{"compound": "Ti2NbCN2", "space_group": "R3m", "method": "linear response in r²SCAN", "electron-phonon coupling λ": 0.54}
{"compound": "Ti₈C₃N₄", "space_group": "C2/m, No. 12", "method": "linear response in r²SCAN", "electron-phonon coupling λ": 0.28}
{"compound": "Sc8O7N", "space_group": "Fm-3m", "method": "linear response in r²SCAN", "electron-phonon coupling λ": 0.55}
{"compound": "NdZnSi", "space_group": "P-6m2", "method": "linear response in r²SCAN", "electron-phonon coupling λ": 0.46}
{"compound": "Ti₄SiN₃", "space_group": "P-3m1, No. 164", "method": "linear response in r²SCAN", "electron-phonon coupling λ": 0.58}
{"compound": "scandium magnesium oxide Sc₂Mg₂O", "space_group": "Fd-3m, No. 227", "method": "linear response in PBEsol", "electron-phonon coupling λ": 0.17}
{"compound": "Mg₆Zr₂Zn intermetallic", "space_group": "I4/mmm, No. 139", "system": "spin-orbit: if heavy", "method": "linear response in r²SCAN", "electron-phonon coupling λ": 0.54}
{"compound": "strontium lanthanum silicide Sr₃LaSi₈", "space_group": "P-4m2, No. 115", "system": "spin-orbit: if heavy", "method": "linear response in r²SCAN", "electron-phonon coupling λ": 0.41}
{"compound": "HfNb₆Mo₅ intermetallic", "space_group": "P3m1, No. 156", "method": "linear response in PBEsol", "electron-phonon coupling λ": 0.50}
{"compound": "LiMg5B10C2", "space_group": "Amm2", "system": "spin-orbit: if heavy", "method": "linear response in r²SCAN", "electron-phonon coupling λ": 0.40}
{"compound": "HoRuAsO", "space_group": "P4/nmm, No. 129", "method": "linear response in r²SCAN", "electron-phonon coupling λ": 0.21}
{"compound": "L12 MgAl₃", "method": "linear response in PBEsol", "electron-phonon coupling λ": 0.40}
{"compound": "nickel platinum silicide Ni₃PtSi₄", "space_group": "P2₁/m, No. 11", "method": "linear response in r²SCAN", "electron-phonon coupling λ": 0.29}
{"compound": "Sc₂Mg₃Ti₂B₁₂N", "space_group": "R3m, No. 160", "method": "linear response in r²SCAN", "electron-phonon coupling λ": 0.42}
{"compound": "ZrNb₇ intermetallic", "space_group": "R-3m, No. 166", "method": "linear response in r²SCAN", "electron-phonon coupling λ": 2.12}
{"compound": "ScPtAl₂ intermetallic", "space_group": "Cmcm, No. 63", "method": "linear response in r²SCAN", "electron-phonon coupling λ": 0.32}
{"compound": "lanthanum ruthenium arsenide LaRu₂As₂", "space_group": "I4/mmm, No. 139", "method": "linear response in r²SCAN", "electron-phonon coupling λ": 1.42}
{"compound": "Zr₃Sn intermetallic", "space_group": "Pm-3m, No. 221", "method": "linear response in r²SCAN", "electron-phonon coupling λ": 1.03}
{"compound": "barium praseodymium selenide BaPr₂Se₃", "space_group": "P-3m1, No. 164", "method": "linear response in r²SCAN", "electron-phonon coupling λ": 0.44}
{"compound": "V₆CoGa intermetallic", "space_group": "Pm-3, No. 200", "system": "spin-orbit: if heavy", "method": "linear response in r²SCAN", "electron-phonon coupling λ": 1.15}
{"compound": "molybdenum boride Mo₂B", "space_group": "I4/m, No. 87", "system": "spin-orbit: if heavy", "method": "linear response in r²SCAN", "electron-phonon coupling λ": 0.73}
{"compound": "Na2LiMgB6C6", "space_group": "Cm", "method": "linear response in r²SCAN", "electron-phonon coupling λ": 0.89}
{"compound": "Zr2Nb4In", "space_group": "P4/nmm", "method": "linear response in r²SCAN", "electron-phonon coupling λ": 1.20}
{"compound": "Ag₃GaAl₅ intermetallic", "space_group": "P3m1, No. 156", "system": "spin-orbit: if heavy", "method": "linear response in r²SCAN", "electron-phonon coupling λ": 0.49}